Simulation summary

[r²SCAN] K3Cm(PO4)2 [P2_1/m]: volume = 14.3 Å³/atom
[r²SCAN+rVV10 shifted to the HSE06 gap] KSb4F13 [I4/m]: refractive index at 589 nm (across c) = 1.69, refractive index at 589 nm (along c) = 1.71
[r²SCAN] PuCe2S6 [Immm]: magnetic moment = 0.00 μB/atom
[r²SCAN] Zn5Rh6Cr [Cmmm]: states at the Fermi level per eV per atom of its element (Cr 3d) = 0.65, states at the Fermi level per eV per atom of its element (Rh 4d) = 0.58, states at the Fermi level per eV per atom of its element (Zn 3d) = 0.020
[r²SCAN] Al2PdIrTi2 [P-6m2]: width of hyperbolic range = 0.00 eV, mean interband ε2 from 800 to 2500 nm = 51
[r²SCAN+rVV10] PaGaHgCl6 [P-31c]: volume = 34.2 Å³/atom
[r²SCAN with spin–orbit coupling] ZrBaO3 [I4/mcm]: valence spin splitting = 0.00 meV, valence spin splitting coefficient α = 0.00 eV Å, conduction split off energy = 0.083 eV, conduction spin splitting = 0.00 meV, conduction spin splitting coefficient α = 0.00 eV Å
[r²SCAN] RbBrF6 [R-3m]: quadrupole coupling size (Br) = 7.51 MHz, highest NQR line (Br) = 3.75 MHz, field gradient Vzz (F) = 20.2 ×10²¹ V/m², field gradient's asymmetry (F) = 0.07
[r²SCAN+rVV10] C4H2KN3O [P21/c]: electrons per atom (filled shells, N 2p) = 3.8, band centre from the valence band top (filled shells, N 2p) = -4.06 eV, electrons per atom (filled shells, H 1s) = 0.5, band centre from the valence band top (filled shells, H 1s) = -8.05 eV
[r²SCAN] AlCoFeSi [Pmmm]: plasma frequency = 3.70 eV, rms Fermi velocity = 6.60 ×10⁵ m/s, resistivity times mean free path = 24.6 ×10⁻¹⁶ Ω m², lowest plasma frequency = 3.39 eV, highest plasma frequency = 4.08 eV, resistivity times mean free path along best axis = 19.0 ×10⁻¹⁶ Ω m²
[r²SCAN] Ag2SrBS4 [I-42m]: states at the Fermi level per eV per atom of its element (Ag 4d) = 0.35, states at the Fermi level per eV per atom of its element (Sr 4d) = 0.061, states at the Fermi level per eV per atom of its element (B 2p) = 0.039, states at the Fermi level per eV per atom of its element (S 3p) = 0.52
[r²SCAN] Mo2Nb3Ti2 [C2/m] (remark: metallic, and in good metals electrons carry most of the heat): bulk over shear modulus = 4.49, longitudinal sound speed = 5.31 km/s, transverse sound speed = 2.20 km/s, mean sound speed = 2.49 km/s, Debye temperature = 289 K, minimum lattice thermal conductivity = 0.82 W/(m K)
[r²SCAN] Y2InGa3 [Fmmm]: interband ε2 (0.5 eV) = 14, interband ε2 (0.75 eV) = 9.3, interband ε2 (1 eV) = 7.9, interband ε2 (1.25 eV) = 12, interband ε2 (1.5 eV) = 19, interband ε2 (2 eV) = 17
[r²SCAN] Ba2Ru3O10 [C2/m]: bulk modulus = 64 GPa
[HSE] Hf2NiN2 [I4/mmm]: calculated band gap = 0.00 eV
[r²SCAN+rVV10] Pu2AgRb3S6 [C2/m]: electron mass (along a) = 6.7 m_e
[r²SCAN shifted to the HSE06 gap] EuCaH2Cl2 [P4mm]: refractive index at long wavelengths = 1.92, electronic permittivity = 3.68, refractive index at 589 nm = 1.99, birefringence at long wavelengths = 0.038, birefringence at 589 nm = 0.061, onset of direct absorption at 1 per μm = 2.64 eV
[r²SCAN] Rh4Sr3Ge4 [Immm]: interband ε2 (0.5 eV) = 60, interband ε2 (0.75 eV) = 42, interband ε2 (1 eV) = 30, interband ε2 (1.25 eV) = 22, interband ε2 (1.5 eV) = 21, interband ε2 (2 eV) = 15
[r²SCAN] Cu3PdY2 [Fmmm]: states at the Fermi level = 0.65 per eV per atom
[r²SCAN] PdPaP2 [I4/mmm]: colour CIELAB (L*) = 77, colour CIELAB (a*) = 3, colour CIELAB (b*) = 1, colour CIELAB (C*) = 3
[r²SCAN+rVV10 shifted to the HSE06 gap] Rb2SBr6 [Fm-3m]: refractive index at long wavelengths = 2.44, electronic permittivity = 5.96, refractive index at 589 nm = 2.95, onset of direct absorption at 1 per μm = 2.35 eV, calculated onset above band gap = 0.34 eV, onset of direct absorption at 10 per μm = 2.43 eV
[r²SCAN] LaRuGeF [P4/nmm]: interband ε2 (3 eV) = 11, interband ε2 (5 eV) = 9.2
[r²SCAN] AlCuHf2 [P4/mmm]: electrons per atom (filled shells, Hf 5d) = 3.2, band centre from the Fermi level (filled shells, Hf 5d) = -2.15 eV, electrons per atom (filled shells, Cu 3d) = 9.6, band centre from the Fermi level (filled shells, Cu 3d) = -3.55 eV, electrons per atom (filled shells, Al 3p) = 2.3, band centre from the Fermi level (filled shells, Al 3p) = -3.09 eV
[r²SCAN] AuAgTe [F-43m]: absorption of a small sphere in water (400 to 700 nm) = 9.1 μm²/μm³, absorption of a small sphere in water (700 to 1350 nm) = 6.7 μm²/μm³